Calculations on Sn₂TeS₂Se (Cm, #8) with RPBE+D3+SOC (remark: doubtful: it includes the strain energy of another functional's geometry) yield a Sn₂S₃Se–Sn₂Te₃Se mixing energy (Cm endmembers as reference) of 26.50 meV atom⁻¹.